DFT results

With AM05, we obtain for N on the O site in dimagnesium silicate (#122) (1 of 24 replaced) a net μ_spin per cell of 0.999 μ_B and a largest local magnetic moment (spin contribution) of 0.530 μ_B.
Calculations on Cu on the Cd site (site 2 of 3) in ordered Mg0.125Cd0.875O (#156) (1 of 21 replaced) with HSE12s (remark: doubtful) yield a net μ_spin per cell of 1 μ_B.
Calculations on Os on the Ru site in RuBaO4F (#12) (1 of 4 replaced) with r2SCAN yield a net μ_spin per cell of 4 μ_B and a largest local magnetic moment (spin contribution) of 0.554 μ_B.
Calculations on a neutral H interstitial in K2UF6 (P-62m) (27-atom cell) with PBEsol+SOC (remark: doubtful: the moment doesn't fit the electron count, so bands are partly filled on this k-mesh) yield a net μ_spin per cell of 5.758 μ_B, a largest local magnetic moment (spin contribution) of 1.887 μ_B and a largest orbital moment magnitude on any atom of 3.320 μ_B.
Calculations on Se on the Br site in BeCsBr3 (#160) (1 of 27 replaced) with LDA yield a net μ_spin per cell of 1 μ_B and a largest local magnetic moment (spin contribution) of 0.466 μ_B.
Calculations on Cl substituting for I in SrFeO6I (P312) (1 in 6) with PBEsol+U (remark: not the ground state) yield a net μ_spin per cell of 30 μ_B and a largest local magnetic moment (spin contribution) of 4.198 μ_B.
Calculations on a neutral Se vacancy (3-fold site) in Chevrel phase Mo6PuSe8 (#148) (30 atoms per supercell) with HSE06 yield a net μ_spin per cell of 10.31 μ_B and a largest local magnetic moment (spin contribution) of 5.070 μ_B.
Calculations on H on the O site (site 2 of 3) in calcium selenite (#14) (1 of 24 replaced) with PBEsol yield a net μ_spin per cell of 1 μ_B and a largest local magnetic moment (spin contribution) of 0.212 μ_B.